Q: What does rev-vdW-DF2 give for the band of the antisymmetric Si-H stretch of SiH3 bonded to Si (2 modes per cell) at the reacting site after the step SiH4(g) → SiH3* + H* (at an adatom and the nearest rest atom (bare Si and bare Si)) on clean Si(111)-2×2 with adatoms (1.5 nm² cell) (remark: the product may have lower forms)?
A: The average length of the stretching bonds is 1.498 Å.

Q: What does r2SCAN+rVV10 give for the band of the Si-O stretch of OH bonded to Si (the 2nd highest in wavenumber of 3 such; one mode per cell) at the reacting site after the step O-SiHCl2* + H2O → O-SiHCl(OH)* + HCl (earlier: SiHCl3 binds at O-H and loses Cl as HCl) on a-SiO₂ surface at a coverage of 4.1 OH/nm² (1.5 nm² cell) (remark: one small patch, and a learned potential made the glass; the product may have lower forms)?
A: The average length of the stretching bonds is 1.611 Å, the longitudinal Cartesian force constant between the bonded atoms is 29.3 eV/Å² and the relative weight of the specified vibration in the band is 63 %.

Q: What does r2SCAN+rVV10 give for the band of the N-H stretch of weakly hydrogen-bonded NH2 bonded to Hf and Si (the higher in wavenumber of 2 such; one mode per cell) at the reacting site after the step N-HfCl3* + NH3 → N-HfCl2(NH2)* + HCl (earlier: HfCl4 binds at N-H and loses Cl as HCl) on β-Si₃N₄(0001) with surface densities of 6.0 nm⁻² for NH₂ and 6.0 nm⁻² for NH (1.5 nm² cell) (remark: the product may have lower forms)?
A: The average length of the stretching bonds is 1.015 Å, the longitudinal Cartesian force constant between the bonded atoms is 40.1 eV/Å² and the H-bond contact distance between H and N is 2.26 Å.

Q: What does rev-vdW-DF2 give for the band of the O-H stretch of OH bonded to Ge (3 modes per cell) at the reacting site before the step O-H* + MoO2Cl2 → O-MoO2Cl* + HCl on Ge(100)-(2×1), with one OH and one H on each dimer, and every OH on the same side of the row (1.3 nm² cell)?
A: The average length of the stretching bonds is 0.976 Å.

Task: estimate the rev-vdW-DF2 result for the band of the antisymmetric N-H stretch of NH2 bonded to N and Ru (one mode per cell) at the reacting site after the step N2H4 → NHNH2* + H* (N2H4 dissociates at a bond to H) on uncovered (0001) face of ruthenium (1.0 nm² cell) (remark: the product may have lower forms).
Answer: average length of the stretching bonds 1.031 Å

Task: estimate the rev-vdW-DF2 result for the band of the O-H stretch of hydrogen-bonded OH bonded to two Al and Hf (the lower in wavenumber of 2 such; one mode per cell) at the reacting site after the step O-HfCl3* + H2O → O-HfCl2(OH)* + HCl (earlier: HfCl4 binds at O-H and loses Cl as HCl) on OH-terminated α-Al₂O₃(0001) with 15.3 bridging OH nm⁻² (1.4 nm² cell) (remark: the product may have lower forms).
Answer: average length of the stretching bonds 1.000 Å